First-principles data

Formula	Symmetry	Case	Method	Lowest optical-branch frequency at the BZ center (negative for an imaginary mode) [cm⁻¹]
trigonal CdHgMn2Te4	P3m1, trigonal	in the CdHgZn2Te4 lattice	r²SCAN	16.01
monoclinic ZnWO4	-	-	HSE06	84.55